Computed values

r2SCAN with HSE06 band edges run on Si2CN4 (Aea2), interstitial Pt (remark: a lower state may be missing; a charge may not be stable; the carriers may be the host's own; a further charge may be stable) finished: lowest stable charge = -3 e
r2SCAN on HSE06 geometries run on m-HfO₂, Hf-site Ca paired with O-site N, charge +1, spin 1, on the O site with 3 Hf at a mean 2.08 Å, about C1 symmetry, nucleus: N with 1 O at 1.26 Å, 2 Hf at 2.30 to 2.93 Å and 1 Ca at 2.37 Å, part of the defect and with the most spin finished: quadrupole coupling eQVzz/h of ¹⁴N = 2.35 MHz, net spin on the atom (in its Voronoi cell) = 1.300 electrons
LAK ΔSCF on r2SCAN geometries run on amorphous ternary oxide containing indium and zinc in a mole ratio of 1 to 2, Zn atom (neighbours O at 1.94, 1.98 and 1.99 Å; H at 1.67 Å; nearest metal Zn at 2.98 Å; 1.67 Å from the defect) at an O vacancy holding one H (charge -1; as H on metal; the missing O was bonded to 3 In and 1 Zn; nearest metals In at 2.2 Å, In at 2.2 Å, Zn at 2.3 Å, In at 2.3 Å and In at 3.1 Å) (remark: not checked against measurements; a learned potential made the glass; it may ionize in a larger cell; metals trap two of the electrons, and in HSE06 such forms are almost never as stable as charge +1; without the cell's charged background, about 0.2 eV higher per unit of positive charge) finished: core-level Zn 2p binding-energy shift (relative to its element's mean in the defect-free film) = -0.07 eV
r2SCAN with a full core hole run on amorphous ternary oxide containing gallium and zinc in a mole ratio of 1 to 1, O atom (of those within 4 Å) whose 1s level changes most at an O vacancy (charge +2) (remark: such values missed their lab check; a learned potential made the glass; most sites include a lasting rearrangement of the glass) finished: shift of the onset of the O K-edge absorption (relative to the same atom without the defect, mean over the 5 sites where it's bonded to 3 Ga) = 0.16 eV, shift of the onset of the O K-edge absorption (relative to the same atom without the defect, mean over the 5 sites where it's bonded to 3 Ga and 1 Zn) = 0.27 eV, shift of the onset of the O K-edge absorption (relative to the same atom without the defect, mean over the 7 sites where it's bonded to 1 Ga and 2 Zn) = -0.54 eV, shift of the centroid of the O K-edge absorption (relative to the same atom without the defect, mean over 36 sites) = -0.04 eV, shift of the centroid of the O K-edge absorption (relative to the same atom without the defect, lowest of 36 sites) = -0.54 eV, shift of the centroid of the O K-edge absorption (relative to the same atom without the defect, highest of 36 sites) = 0.59 eV
RPBE//r2SCAN+rVV10 run on Si(111), with one H on each top Si atom, etch step (*Si)SiI3 + I2(g) → *SiI + SiI4(g) (I2 breaking the last Si-Si back bond; once the site has reacted with 2 HI), 1.15 nm² cell (remark: r2SCAN+rVV10 missed its lab check on barriers; a higher saddle may lie on the way; a lower path may exist; other bonds change too; the etchant has already bound at the start; the saddle may be that of another motion) finished: activation barrier (from an intermediate) = 1.63 eV, transition-state energy (relative to the separated reactants) = 1.09 eV
r2SCAN+rVV10 run on polar orthorhombic (Pca21) ZrO2 with Sc on 12.5% of the cation sites and compensating vacancies on 3.12% of the O sites, (001) film at -2% biaxial strain, one quasi-random Zr28Sc4O62 cell (remark: the polar phase is strongly distorted) finished: mean Bader charge of Sc = 2.12 e, mean Bader charge of Zr = 2.68 e, mean Bader charge of O = -1.35 e
B3LYP-D4/C-PCM with no outer waters run on [Mn(HSO₄)(H₂O)₅]+ in water, octahedral, sextet, ligand bound by 1 sulfuryl O, protonated at sulfuryl O; ligand, in any protonation state: sulfate finished: bond length from Mn to the ligand's sulfuryl O = 2.198 Å, shortest bond length from Mn to water = 2.193 Å, longest bond length from Mn to water = 2.294 Å
r2SCAN+rVV10 run on C₂H₆ + bare wurtzite ZnO(10-10) system, coverage 0.75 per nm², intact finished: adsorption energy (negative if bound) = -0.47 eV
RPBE//rev-vdW-DF2 run on the reaction HCOOH* → HCO* + OH* on Ru(0001) precovered with 1.3 cod per nm², 1.59 nm² cell, cod: 1,5-cyclooctadiene (remark: the clean surface's cell may differ in width) finished: energy of the transition state less that on the clean surface, both relative to the gas = 0.06 eV
r2SCAN+rVV10 run on bare Ge(100) surface with buckled (asymmetric) dimers ordered p(2×2), reaction Ti(NMe2)4 → Ti(NMe2)3* + NMe2* (dissociative adsorption), 1.28 nm² cell (remark: not checked against measurements) finished: reaction energy (from the separated reactants to the product) = -1.94 eV, reaction energy (from the separated reactants to the product, at the best site found) = -2.48 eV
PBEsol on HSE06 geometries run on alpha-GaN, Ga-site Pd, charge 0, spin 3/2, about C3v symmetry, nucleus: Ga with 4 N at 1.93 to 1.95 Å, 3.21 Å from the atom with the most spin, mean of 6 alike (remark: the isotropic part lacks core polarization) finished: isotropic ⁶⁹Ga hyperfine coupling a = -3.76 MHz, axial ⁶⁹Ga hyperfine coupling b (A∥ = a + 2b) = -0.97 MHz
ωB97M-V/SMD//B3LYP-D4 run on hydrolysis of the Ge-H bond of Ge(GeH₃)₃-H (a cluster model of germanium) by water assisted by H₃PO₄ in aqueous solution, 3 further explicit waters, etchant at 1 mol/L, direct path with no adduct (remark: this method missed its lab check; the change with temperature is unreliable; ωB97M-V's barriers for Ge and SiGe are far above those from measured etch rates) finished: Gibbs energy barrier at 80 °C (largest rise from the reactants or any minimum reached first) = 167.7 kJ/mol, log10 of the Eyring rate per bond in s⁻¹ (80 °C, 1 mol/L of etchant) = -11.9, Gibbs energy barrier at 160 °C (largest rise from the reactants or any minimum reached first) = 183.7 kJ/mol, log10 of the Eyring rate per bond in s⁻¹ (160 °C, 1 mol/L of etchant) = -9.2